DFT results

transition-state theory on r2SCAN+rVV10 run on hydroxylated α-cristobalite SiO2(101) with 4.9 single silanols per nm², reaction O-Co(iPr-amd)* + H2O + H2O → O-Co(OH)* + HiPr-amd + H2O (co-reactant's ligand exchange; following O-H* + Co(iPr-amd)2 → O-Co(iPr-amd)* + HiPr-amd; the grafted Co is bonded to one O and one OH of the surface; iPr-amd = N,N'-diisopropylacetamidinato), 1.63 nm² slab cell (remark: this method missed its lab check on barriers; the products lie above the transition state; the reference surface isn't in its lowest form; the reference surface relaxed to a lower form) finished: common logarithm of the rate constant in s⁻¹ for the adsorbed reactant to cross the barrier at 100 °C = 11.0, common logarithm of the rate constant in s⁻¹ for the adsorbed reactant to cross the barrier at 200 °C = 11.2, common logarithm of the rate constant in s⁻¹ for the adsorbed reactant to cross the barrier at 300 °C = 11.3, common logarithm of the rate constant in s⁻¹ for the adsorbed reactant to cross the barrier at 400 °C = 11.4